## Cu2P7 (space group C2/m), Se on P's site, site 8j at 0.12 0.34 0.17
HSE results
(+/0) CTL above the VBM: 0.50 eV
(+/0) CTL below the CBM: 0.79 eV
(0/−) CTL above the VBM: 0.91 eV
(0/−) CTL below the CBM: 0.37 eV

## SnCa₆O₈ (space group Fm-3m), V_Ca defect
HSE results
(2+/0) CTL above the VBM: 0.83 eV
(2+/0) CTL below the CBM: 4.07 eV
(0/−) CTL above the VBM: 0.87 eV
(0/−) CTL below the CBM: 4.03 eV
(−/2−) CTL above the VBM: 1.15 eV
(−/2−) CTL below the CBM: 3.75 eV